Simulation summary

ScRh3B2 (#191)
functional: r²SCAN
elastic constant C11: 371 GPa
elastic constant C12: 139 GPa
elastic constant C13: 177 GPa
elastic constant C33: 372 GPa
elastic constant C44: 120 GPa

TaNb2As (#82)
functional: r²SCAN
elastic constant C11: 282 GPa
elastic constant C12: 173 GPa
elastic constant C13: 146 GPa
elastic constant C33: 330 GPa
elastic constant C44: 70.8 GPa
elastic constant C66: 113 GPa

BiScIn2O6 (#146)
functional: r²SCAN
elastic constant C11: 264 GPa
elastic constant C12: 147 GPa
elastic constant C13: 111 GPa
elastic constant C33: 187 GPa
elastic constant C44: 59.6 GPa
elastic constant C14: 4.0 GPa

C15H12CdN4O4 (#2)
functional: r²SCAN+rVV10
elastic constant C11: 28.1 GPa
elastic constant C12: 12.5 GPa
elastic constant C13: 22.4 GPa
elastic constant C22: 35.1 GPa
elastic constant C23: 12.3 GPa
elastic constant C33: 60.7 GPa

Pd3Au3Ga2 (P-62m)
functional: r²SCAN
elastic constant C11: 204 GPa
elastic constant C12: 144 GPa
elastic constant C13: 143 GPa
elastic constant C33: 155 GPa
elastic constant C44: 46.0 GPa

Ag5Ga (#12)
functional: r²SCAN
elastic constant C46: 1.6 GPa

Sc6S5 (C2/m)
functional: r²SCAN
elastic constant C11: 161 GPa
elastic constant C12: 55.8 GPa
elastic constant C13: 70.1 GPa
elastic constant C22: 163 GPa
elastic constant C23: 68.2 GPa
elastic constant C33: 149 GPa

Zr8C4O (#115)
functional: r²SCAN
elastic constant C11: 360 GPa
elastic constant C12: 89.8 GPa
elastic constant C13: 88.5 GPa
elastic constant C33: 268 GPa
elastic constant C44: 102 GPa
elastic constant C66: 91.1 GPa

La12Ni6Ga (#204)
functional: r²SCAN
elastic constant C11: 59.7 GPa
elastic constant C12: 29.6 GPa
elastic constant C44: 9.8 GPa

ordered Sr0.25Ca0.75 (#12)
functional: r²SCAN
elastic constant C44: 11.3 GPa
elastic constant C55: 9.1 GPa
elastic constant C66: 5.2 GPa
elastic constant C15: 2.1 GPa
elastic constant C25: 4.1 GPa
elastic constant C35: -6.0 GPa

Lu3Mn3Ga2Si (#189)
functional: r²SCAN
elastic constant C11: 151 GPa
elastic constant C12: 32.0 GPa
elastic constant C13: 59.2 GPa
elastic constant C33: 140 GPa
elastic constant C44: 84.7 GPa

ErCuSn (#194)
functional: r²SCAN
elastic constant C11: 178 GPa
elastic constant C12: 73.8 GPa
elastic constant C13: 52.8 GPa
elastic constant C33: 93.0 GPa
elastic constant C44: 58.4 GPa

Ca2Mg2As3 (#12)
functional: r²SCAN
elastic constant C46: -4.2 GPa

ordered Ba0.5Ca0.5Ga (#123)
functional: r²SCAN
elastic constant C11: 47.2 GPa
elastic constant C12: 30.5 GPa
elastic constant C13: 20.7 GPa
elastic constant C33: 72.4 GPa
elastic constant C44: 26.0 GPa
elastic constant C66: 37.6 GPa

Au5SnGe (#123)
functional: r²SCAN
elastic constant C11: 125 GPa
elastic constant C12: 88.4 GPa
elastic constant C13: 98.9 GPa
elastic constant C33: 142 GPa
elastic constant C44: 11.2 GPa
elastic constant C66: 2.3 GPa

Ca2Ir2Zn (#71)
functional: r²SCAN
elastic constant C11: 174 GPa
elastic constant C12: 103 GPa
elastic constant C13: 39.3 GPa
elastic constant C22: 203 GPa
elastic constant C23: 63.0 GPa
elastic constant C33: 125 GPa

Y6ZnSe2S3 (#12)
functional: r²SCAN
elastic constant C44: 68.8 GPa
elastic constant C55: 68.4 GPa
elastic constant C66: 50.8 GPa
elastic constant C15: -21.2 GPa
elastic constant C25: 21.6 GPa
elastic constant C35: 0.2 GPa

In8Ga (#139)
functional: r²SCAN
elastic constant C11: 52.4 GPa
elastic constant C12: 34.7 GPa
elastic constant C13: 46.2 GPa
elastic constant C33: 36.5 GPa
elastic constant C44: 5.0 GPa
elastic constant C66: 2.0 GPa

NbSbO4 (Pna21)
functional: r²SCAN
elastic constant C11: 166 GPa
elastic constant C12: 36.4 GPa
elastic constant C13: 28.9 GPa
elastic constant C22: 99.2 GPa
elastic constant C23: 49.7 GPa
elastic constant C33: 164 GPa

Sc4AsTe4 (#12)
functional: r²SCAN+rVV10
elastic constant C44: 35.1 GPa
elastic constant C55: 38.0 GPa
elastic constant C66: 47.1 GPa
elastic constant C15: 0.1 GPa
elastic constant C25: -5.9 GPa
elastic constant C35: 15.1 GPa

LiPr2(CN2)2F3 (#15)
functional: r²SCAN
elastic constant C11: 201 GPa
elastic constant C12: 70.4 GPa
elastic constant C13: 90.1 GPa
elastic constant C22: 145 GPa
elastic constant C23: 79.3 GPa
elastic constant C33: 149 GPa

BaFe2Se3 (#26)
functional: r²SCAN+rVV10
elastic constant C11: 87.3 GPa
elastic constant C12: 34.2 GPa
elastic constant C13: 27.7 GPa
elastic constant C22: 61.9 GPa
elastic constant C23: 26.3 GPa
elastic constant C33: 49.6 GPa

Ti5Al3 (#65)
functional: r²SCAN
elastic constant C44: 93.3 GPa
elastic constant C55: 93.5 GPa
elastic constant C66: 113 GPa

La4C5Cl2 (#12)
functional: r²SCAN
elastic constant C11: 103 GPa
elastic constant C12: 23.8 GPa
elastic constant C13: 52.0 GPa
elastic constant C22: 104 GPa
elastic constant C23: 41.4 GPa
elastic constant C33: 75.9 GPa